We ran r2SCAN+rVV10 on a (10$\bar{2}$) slab of Tl$_{4}$SnS$_{4}$ (P2/m) and found that its γ$_{surf}$ is 0.22 J/m^2. We ran r2SCAN meta-GGA on the (11-22) surface of TaFe2 (P63/mmc) and found that its γ$_{surf}$ is 2.87 J/m^2. When a (2$\bar{1}$$\bar{1}$3) slab of Li$_{2}$RuNbO$_{6}$ (R3) is calculated with r2SCAN meta-GGA, the γ$_{surf}$ is 1.28 J/m^2. We ran r2SCAN meta-GGA on the (11-23) surface of Gd3InO6 (R-3) and found that its γ$_{surf}$ is 1.24 J/m^2. When a (100) slab of LuCo$_{2}$Zn$_{4}$ (I4/mmm) is calculated with r2SCAN meta-GGA, the γ$_{surf}$ is 1.70 J/m^2. We ran r2SCAN meta-GGA on a (11$\bar{2}$2) slab of La$_{2}$Tc$_{3}$O$_{9}$ (P$\bar{3}$c1) and found that its γ$_{surf}$ is 1.49 J/m^2. We ran r2SCAN+rVV10 on a (010) slab of ordered CrSeI$_{0.5}$Br$_{0.5}$ (Pm) and found that its γ$_{surf}$ is 0.76 J/m^2. When the (001) surface of Pr4Mn8GeSi3C4 (P4mm) is calculated with r2SCAN meta-GGA, the γ$_{surf}$ is 1.14 J/m^2. We ran r2SCAN meta-GGA on a (10$\bar{1}$4) slab of Ni$_{8}$Ga$_{7}$Ge (R3) (spin-paired calculation) and found that its γ$_{surf}$ is 1.67 J/m^2. When a (101) slab of Co$_{2}$B (I4/mcm) is calculated with r2SCAN meta-GGA, the γ$_{surf}$ is 2.79 J/m^2. We ran r2SCAN meta-GGA on a (11$\bar{2}$0) slab of Hf$_{6}$MnBi$_{2}$ (P$\bar{6}$2m) and found that its γ$_{surf}$ is 1.45 J/m^2. We ran r2SCAN meta-GGA on the (20-3) surface of Ti6CN3 (P21/m) and found that its γ$_{surf}$ is 2.20 J/m^2. When a (101) slab of ordered Mn$_{2}$Co$_{4}$SiAs$_{0.5}$P$_{0.5}$ (P4/mmm) is calculated with r2SCAN meta-GGA, the γ$_{surf}$ is 2.05 J/m^2. When a (310) slab of CuIn$_{5}$S$_{8}$ (F$\bar{4}$3m) is calculated with r2SCAN+rVV10, the γ$_{surf}$ is 0.62 J/m^2. When a (211) slab of ordered V$_{3}$In$_{0.5}$Ga$_{0.5}$ (P4/mmm) is calculated with r2SCAN meta-GGA, the γ$_{surf}$ is 2.37 J/m^2. When a (0001) slab of rhombohedral perovskite CsGeI$_{3}$ is calculated with r2SCAN meta-GGA, the γ$_{surf}$ is 0.10 J/m^2. When the (401) surface of Be4SiN4 (Pmma) is calculated with r2SCAN meta-GGA, the γ$_{surf}$ is 2.56 J/m^2. We ran r2SCAN meta-GGA on a (111) slab of LuNi$_{4}$Sn$_{2}$ (I4/mcm) (spin-paired calculation) and found that its γ$_{surf}$ is 1.46 J/m^2. When a (321) slab of tetragonal V$_{5}$Si$_{3}$ is calculated with r2SCAN meta-GGA, the γ$_{surf}$ is 2.66 J/m^2. When a (110) slab of Ba$_{2}$ZnUO$_{6}$ (Fm$\bar{3}$m) is calculated with r2SCAN meta-GGA, the γ$_{surf}$ is 0.83 J/m^2. When the (01-15) surface of LiO2 (R-3m) is calculated with r2SCAN meta-GGA, the γ$_{surf}$ is 0.45 J/m^2. We ran r2SCAN meta-GGA on the (0001) surface of Mn3CoGe2 (P-6m2) (remark: perhaps lowered by a distortion) and found that its γ$_{surf}$ is 1.25 J/m^2. When a (110) slab of L21 Mn$_{2}$TiAl is calculated with r2SCAN meta-GGA, the γ$_{surf}$ is 1.75 J/m^2. When the (103) surface of Be5SiB2C (I-4m2) is calculated with r2SCAN meta-GGA (remark: may be polar), the γ$_{surf}$ is 1.40 J/m^2.